DFT results

Formula & Space group & System & Functional & Result \\
\hline
AlAcN2 & Cmce & (131) slab & r2SCAN+rVV10 & surface formation energy 1.54 J/m2 \\
MgO: MgO with 1 B and 1 N added, and 2 Mg and 1 O removed, in charge state −2, structure 8a11b3 & - & - & DFT-r2SCAN & total energy change from the initial state -0.99 eV \\
ZnRh2O4 (zinc rhodate) & Fd-3m & H_{i} & r2SCAN, against HSE06's band edges & donor ionization energy 0.97 eV; acceptor level position above Ev 2.14 eV; deepest defect transition level, from the nearer of the VBM and CBM 0.97 eV \\
RhTh2 & I4/mcm & (001) slab & DFT-r2SCAN & surface formation energy 1.30 J/m2 \\
PdCs3H5 & P4/mbm & - & DFT-r2SCAN & mean atomic volume 23.3 Å³/atom \\
PbThI6 & R-3 & - & r2SCAN+rVV10 & ρ_calc 5.64 g/cm^3; energy relative to competing phases 39 meV/atom; cohesive energy per atom 3.38 eV atom⁻¹ \\
GaAu & Pnma & (100) slab & DFT-r2SCAN & work function Φ 4.49 eV \\
Ga3InSb4 at −2% strain & - & - & golden rule on k·p from HSE with spin-orbit coupling, exact exchange interpolated by composition & second-order radiative rate coefficient B 1.21 10⁻¹⁰ cm³/s \\
Li3OI & Pm-3m & - & r2SCAN+rVV10 & net magnetic moment μ 0.00 μB per atom \\
CuBe2O2F & Cmc21 & - & DFT-r2SCAN & E_f -2.30 eV atom⁻¹ \\
BaSbO2Cl & Cmcm & - & DFT-r2SCAN & computed smallest direct gap 3.35 eV \\
H3CO–Si–O–Si(NH)–CN surface dimer under +1.5% strain & - & - & Quantum ESPRESSO (PBE, equivalent core) & O 1s BE shift -0.12 eV; shift in 2p binding energy of the Si atom on the left 1.70 eV; right-atom Si 2p core level shift 1.75 eV \\
CdI & C2/m & (111) slab & r2SCAN+D4 & surface formation energy 0.15 J/m2 \\
Sr3SiO5 (strontium oxyorthosilicate) & I4/mcm & - & DFT-r2SCAN & ρ_calc 4.83 g/cm^3; energy relative to competing phases 11 meV/atom; cohesive energy per atom 5.91 eV atom⁻¹ \\
SnThSe3 & Pnma & - & r2SCAN+rVV10 & E_f -1.38 eV atom⁻¹ \\
TaC/HfO2 (2.5 nm)/SiO2 (0.5 nm) stack with 3 C in the O plane, 2 W in the contact plane and 1 N in the second plane & - & - & VASP (PBE) & gate-source threshold voltage 0.443 V; common logarithm of the gate leakage current per unit area -6.71 A/cm²; channel charge per unit area 3.89 10¹²/cm²; gate effective work function 4.65 eV \\